1. SnPb<sub>2</sub>Se<sub>3</sub> in P-3m1, trigonal, bismuth replacing tin, 1/4 substitution: DFT (LDA) (remark: doubtful: it includes the strain energy of another functional's geometry) ΔE<sub>sub</sub> 0.6 eV
2. SrGa2 in P6/mmm, Ca substituting for Sr, 1 in 8: PET-MAD-S 1.6 (machine-learned potential) ΔE<sub>sub</sub> 0.1 eV
3. Au<sub>3</sub>AgCs<sub>4</sub>O<sub>4</sub> in Fmm2, orthorhombic, lead replacing gold (site 1 of 2), 1/9 substitution: DFT (PBEsol) ΔE<sub>sub</sub> 0.7 eV
4. zinc-blende BN, silicon replacing nitrogen, 1/27 substitution: DFT (PBEsol) ΔE<sub>sub</sub> 11.6 eV
5. ordered Ge<sub>0.875</sub>Si<sub>0.125</sub> in R3, rhombohedral, arsenic replacing silicon, 1/4 substitution: PET-OMAD-S (machine-learned potential) ΔE<sub>sub</sub> 0.0 eV
6. ordered Hf<sub>0.5</sub>Zr<sub>0.5</sub>N in R-3m, rhombohedral, molybdenum replacing zirconium, 1/7 substitution: DFT (PBE) (remark: doubtful: it includes the strain energy of another functional's geometry) ΔE<sub>sub</sub> 3.0 eV
7. ordered Mg<sub>0.375</sub>Zn<sub>0.625</sub>O in Pm, monoclinic, fluorine replacing oxygen (site 2 of 8), 1/16 substitution: PBE+D3(BJ) (remark: doubtful: it includes the strain energy of another functional's geometry) ΔE<sub>sub</sub> 0.5 eV
8. PdPtSi<sub>2</sub> in P4mm, tetragonal, aluminum replacing silicon (next to 4 Pd and 2 Pt), 1/16 substitution: MACE-MPA-0 (machine-learned potential) ΔE<sub>sub</sub> -0.6 eV
9. Na<sub>6</sub>S<sub>5</sub>O in P3, trigonal, lithium replacing sodium (9-fold site), 1/18 substitution: MACE-MPA-0+D3(BJ) (machine-learned potential) ΔE<sub>sub</sub> -0.1 eV
10. TiTaAl2 in Cmmm, Mo substituting for Ta, 1 in 9: DFT (PBEsol) ΔE<sub>sub</sub> 0.1 eV
11. ordered WSe<sub>0.5</sub>Te<sub>1.5</sub> in P3m1, trigonal, iodine replacing tellurium (site 2 of 3), 1/12 substitution: DFT (LDA) (remark: doubtful: it includes the strain energy of another functional's geometry) ΔE<sub>sub</sub> 0.8 eV
12. TiHf<sub>3</sub>C<sub>2</sub>N<sub>2</sub> in P4mm, tetragonal, fluorine replacing nitrogen (next to 2 Hf and 4 Ti), 1/8 substitution: PW91 (remark: doubtful: it includes the strain energy of another functional's geometry) ΔE<sub>sub</sub> -1.0 eV
13. Ag4PdCuSn2 in Pm, Au substituting for Pd, 1 in 4: PET-MAD-S 1.6 (machine-learned potential) ΔE<sub>sub</sub> 0.5 eV
14. ordered Ge<sub>1.5</sub>Si<sub>1.5</sub>N<sub>4</sub> in C2, monoclinic, gallium replacing germanium (site 1 of 2), 1/6 substitution: MACE-MPA-0 (machine-learned potential) ΔE<sub>sub</sub> 0.0 eV
15. AlNaK<sub>2</sub>F<sub>6</sub> in Fm-3m, cubic, silver replacing sodium, 1/4 substitution: r2SCAN+rVV10 (remark: doubtful: it includes the strain energy of another functional's geometry) ΔE<sub>sub</sub> 4.6 eV
16. ordered Ga<sub>0.75</sub>Al<sub>0.25</sub>As in P-4m2, tetragonal, mercury replacing gallium (site 2 of 2), 1-in-12 doping, with +1% equibiaxial strain parallel to (001): AM05 (remark: doubtful: it includes the strain energy of another functional's geometry) ΔE<sub>sub</sub> 1.0 eV